{"compound": "PtAl2In2Ga", "space_group": "No. 115", "method": "r2SCAN+SOC", "theoretical E_g [eV]": 0.00}
{"compound": "MnIr2Al4(0001) surface", "space_group": "No. 166", "system": "13.4 Å film", "method": "HSE", "theoretical E_g [eV]": 0.00}